First-principles data

Within r2SCAN+SOC, Bi6GeSe10 (R-3m) is found to have a valence spin splitting of 0.00 meV, a valence spin splitting coefficient α of 0.00 eV Å, a conduction spin splitting of 0.00 meV and a conduction spin splitting coefficient α of 0.00 eV Å.
Within r2SCAN+SOC, GaGeAsS (P3m1) is found to have a valence spin splitting of 31 meV, a conduction spin splitting of 0.00 meV and a conduction spin splitting coefficient α of 0.14 eV Å.
Within r2SCAN+SOC, Rb2PbBr6 (Fm-3m) is found to have a valence spin splitting of 0.00 meV, a valence spin splitting coefficient α of 0.00 eV Å, a conduction spin splitting of 0.00 meV and a conduction spin splitting coefficient α of 0.00 eV Å.
Within r2SCAN+SOC, monoclinic Cs2NaTlCl4 (P2/m) is found to have a valence spin splitting of 0.00 meV, a valence spin splitting coefficient α of 0.00 eV Å, a conduction spin splitting of 0.00 meV and a conduction spin splitting coefficient α of 0.00 eV Å.
Within r2SCAN+SOC, K-phase YSiO2N (C2/c) is found to have a valence spin splitting of 0.00 meV, a valence spin splitting coefficient α of 0.00 eV Å, a conduction spin splitting of 0.00 meV and a conduction spin splitting coefficient α of 0.00 eV Å.
Within r2SCAN+SOC, PbPdSi(P2O7)2 (P21/m) is found to have a valence spin splitting of 0.00 meV, a valence spin splitting coefficient α of 0.00 eV Å, a conduction spin splitting of 0.00 meV and a conduction spin splitting coefficient α of 0.00 eV Å.
monoclinic K2TiO2S (C2/c) was studied in r2SCAN+SOC, where its valence spin splitting equals 0.00 meV, its valence spin splitting coefficient α equals 0.00 eV Å, its conduction spin splitting equals 0.00 meV and its conduction spin splitting coefficient α equals 0.00 eV Å.
Within r2SCAN+SOC, monoclinic CeAg3Br7 (Cm) is found to have a valence spin splitting of 5 meV and a conduction spin splitting of 8 meV.
tetragonal BaPd2O3 (I41/amd) was studied in r2SCAN+SOC, where its valence spin splitting equals 0.00 meV, its valence spin splitting coefficient α equals 0.00 eV Å, its conduction spin splitting equals 0.00 meV and its conduction spin splitting coefficient α equals 0.00 eV Å.
Sr2ScTaS6 (P21/c) was studied in r2SCAN+SOC, where its valence spin splitting equals 0.00 meV, its valence spin splitting coefficient α equals 0.00 eV Å, its conduction spin splitting equals 0.00 meV and its conduction spin splitting coefficient α equals 0.00 eV Å.
monoclinic Pb2YSbO6 (C2/c) was studied in r2SCAN+SOC, where its valence spin splitting equals 0.00 meV, its valence spin splitting coefficient α equals 0.00 eV Å, its conduction spin splitting equals 0.00 meV and its conduction spin splitting coefficient α equals 0.00 eV Å.
Within r2SCAN+SOC, rhombohedral BaSrBiSbO6 (R3) is found to have a valence spin splitting of 0.00 meV, a conduction spin splitting of 5 meV and a conduction spin splitting coefficient α of 0.24 eV Å.
monoclinic Sr2Sn3O8 (C2/m) was studied in r2SCAN+SOC, where its valence spin splitting equals 0.00 meV, its valence spin splitting coefficient α equals 0.00 eV Å, its conduction spin splitting equals 0.00 meV and its conduction spin splitting coefficient α equals 0.00 eV Å.
Within r2SCAN+SOC, olivine-type Ca2GeO4 is found to have a valence spin splitting of 0.00 meV, a valence spin splitting coefficient α of 0.00 eV Å, a conduction spin splitting of 0.00 meV and a conduction spin splitting coefficient α of 0.00 eV Å.
C23H14Br2O (P-1) was studied in r2SCAN+SOC, where its valence spin splitting equals 0.00 meV, its valence spin splitting coefficient α equals 0.00 eV Å, its conduction spin splitting equals 0.00 meV and its conduction spin splitting coefficient α equals 0.00 eV Å.
Within r2SCAN+SOC, tetragonal CaHfO3 (P4/mbm) is found to have a valence spin splitting of 0.00 meV, a valence spin splitting coefficient α of 0.00 eV Å, a conduction spin splitting of 0.00 meV and a conduction spin splitting coefficient α of 0.00 eV Å.
monoclinic BiAsO3 (P21/m) was studied in r2SCAN+SOC, where its valence spin splitting equals 0.00 meV, its valence spin splitting coefficient α equals 0.00 eV Å, its conduction spin splitting equals 0.00 meV and its conduction spin splitting coefficient α equals 0.00 eV Å.
Within r2SCAN+SOC, monoclinic Y2SiS5 (P21/c) is found to have a valence spin splitting of 0.00 meV, a valence spin splitting coefficient α of 0.00 eV Å, a conduction spin splitting of 0.00 meV and a conduction spin splitting coefficient α of 0.00 eV Å.
Within r2SCAN+SOC, TlInF2 (P4mm) is found to have a valence spin splitting of 0.00 meV, a valence spin splitting coefficient α of 0.05 eV Å and a conduction spin splitting of 0.00 meV.
rhombohedral La9AlGe3S21 (R3) was studied in r2SCAN+SOC, where its valence spin splitting equals 0.00 meV and its conduction spin splitting equals 1 meV.
Within r2SCAN+SOC, orthorhombic Ba3InSb3 (Pnma) is found to have a valence spin splitting of 0.00 meV, a valence spin splitting coefficient α of 0.00 eV Å, a conduction spin splitting of 0.00 meV and a conduction spin splitting coefficient α of 0.00 eV Å.
Within r2SCAN+SOC, monoclinic Ca2(CN2)I2 (C2/m) is found to have a valence spin splitting of 0.00 meV, a valence spin splitting coefficient α of 0.00 eV Å, a conduction spin splitting of 0.00 meV and a conduction spin splitting coefficient α of 0.00 eV Å.
Within r2SCAN+SOC, RaCaOsO6 (P312) is found to have a valence spin splitting of 4 meV, a valence spin splitting coefficient α of 0.10 eV Å, a conduction spin splitting of 2 meV and a conduction spin splitting coefficient α of 0.07 eV Å.
Within r2SCAN+SOC, tetragonal AcBiV2O8 (I-4m2) is found to have a valence spin splitting of 51 meV and a conduction spin splitting of 30 meV.